Computed values

BiTeSe4 (space group P2/m), (100) surface by optB86b-vdW → surface energy 0.22 J/m2
YAu<sub>3</sub> (space group I4/mmm), (213) face by r2SCAN → surface energy 0.99 J/m2
Li<sub>2</sub>GdSiN<sub>3</sub> (space group C2/m), (001) face by r2SCAN → surface energy 0.96 J/m2
MgCdAs4 (space group F222), (012) surface by r2SCAN (remark: perhaps lowered by a distortion) → surface energy 0.63 J/m2
Ba2In2O5 (space group Ima2), (110) surface by r2SCAN (remark: may be polar) → surface energy 1.28 J/m2
BaSrGeSi<sub>3</sub> (space group Pnma), (010) face by r2SCAN → surface energy 0.55 J/m2
Y<sub>2</sub>PdN (space group Cmcm), (130) face by LDA → surface energy 1.34 J/m2
SrMgB<sub>2</sub>O<sub>5</sub> (space group Pbca), (010) face by r2SCAN → surface energy 0.45 J/m2
Zr<sub>30</sub>Ag<sub>5</sub>In<sub>12</sub>Ga (space group I422), (001) face by r2SCAN → surface energy 1.46 J/m2
HgZn2O3 (space group Fdd2), (100) surface by r2SCAN → surface energy 0.73 J/m2
WCoB (space group Pnma), (013) face, NSP calculation by r2SCAN → surface energy 3.72 J/m2
SrLaZnTaO<sub>6</sub> (space group Pc), (011) face by r2SCAN → surface energy 1.17 J/m2
LaRu<sub>2</sub>B<sub>2</sub> (space group Fddd), (101) face by r2SCAN+rVV10 → surface energy 2.04 J/m2
BeV<sub>2</sub>O<sub>4</sub> (space group P2<sub>1</sub>/c), (11-2) face by r2SCAN+U → surface energy 1.64 J/m2
HfTa<sub>3</sub>Ni<sub>2</sub> (space group Fmm2), (111) face, NSP calculation by r2SCAN → surface energy 2.64 J/m2
NiRuTe<sub>4</sub> (space group P2<sub>1</sub>/c), (001) face by r2SCAN+rVV10 → surface energy 0.80 J/m2
MgPd2Zn (space group I4/mmm), (213) surface by r2SCAN → surface energy 1.44 J/m2
CrB-type HfAl, (010) face by r2SCAN → surface energy 1.88 J/m2
Co2ZnGa4Ge (space group P2), (110) surface, no spin by r2SCAN+rVV10 → surface energy 1.34 J/m2
Cs<sub>2</sub>GeCl<sub>4</sub> (space group Fmm2), (010) face by r2SCAN+rVV10 → surface energy 0.15 J/m2
Zn<sub>19</sub>Hf<sub>20</sub>N<sub>40</sub> (space group Cm), (110) face by r2SCAN → surface energy 1.76 J/m2
CuNi2Te2 (space group Pmm2), (001) surface, no spin by r2SCAN → surface energy 0.32 J/m2
MnTe (space group F-43m), (110) surface by r2SCAN+rVV10 → surface energy 0.51 J/m2
Ca7Zn16SiSb16 (space group C2/m), (10-1) surface by r2SCAN → surface energy 0.35 J/m2